Computed values

Task: estimate the HSE12 result for MoSi2-type Cr2Al (-2% uniaxial strain along [100]).
Answer: electronic DOS in a window of about ±0.2 eV centered on the Fermi energy 0.376 states/eV per atom, mean carrier speed at the Fermi energy 5.839 10⁵ m/s, elastic strain energy 6.267 meV per atom and uniaxial tensile stress (negative in compression) -8.346 GPa

Q: What does DFT-PBEsol give for Cs2Cd2SSe2 (#12) (+2% biaxial strain in the (100) plane, other dimensions held) (remark: without LO-TO splitting)?
A: The highest phonon wavenumber at q = 0 (without LO–TO splitting) is 326 cm⁻¹.

Task: estimate the DFT-PBEsol result for MgHfIrTl (#216) (remark: doubtful).
Answer: ε(0) 37.3

Q: What does DFT-PBEsol give for CsNaSeF6 (#149) (+2% biaxial strain in the (0001) plane, other dimensions held) (remark: without LO-TO splitting)?
A: The highest phonon wavenumber at q = 0 (without LO–TO splitting) is 513 cm⁻¹.

Task: estimate the DFT-PBEsol result for ordered Ag2Si0.5Ge0.5Te3 (#8).
Answer: formation energy per atom -0.02 eV atom⁻¹

Task: estimate the DFT (r2SCAN) result for Ag2B2TeS2Se (C2).
Answer: ε(0) 11.8

Q: What does DFT-PBEsol give for Pt3Sn2S2 (#166)?
A: The formation energy per atom is -0.40 eV atom⁻¹.

Q: What does DFT (r2SCAN) give for MgScCu2Ag2 (Imm2)?
A: The calculated band gap Eg is 0.00 eV.

Q: What does PET-MAD-S 1.6 (machine-learned potential) give for Cd2Mg3S3Se2 (R3m)?
A: The GH is 18.30 GPa, the E_VRH is 49.36 GPa, the elastic stiffness c11 is 80.34 GPa, the elastic stiffness c12 is 44.86 GPa, the elastic stiffness c13 is 37.42 GPa and the elastic stiffness c33 is 88.05 GPa.

Task: estimate the DFT-PBEsol result for ordered In0.5Ga0.5VO4 (#12).
Answer: mean atomic volume 12.5 Å³/atom

Q: What does r2SCAN+D3(BJ)-ATM give for MgIn2O4 (Imma)?
A: The mean atomic volume is 12.5 Å³/atom.

Q: What does PET-MAD-S 1.6 (machine-learned potential) give for ScTiMo4 (#216)?
A: The GH is 75.01 GPa, the E_VRH is 195.5 GPa, the elastic stiffness c11 is 252.2 GPa, the elastic stiffness c12 is 121.7 GPa, the elastic stiffness c44 is 82.33 GPa and the isotropic Poisson ratio (VRH) is 0.303.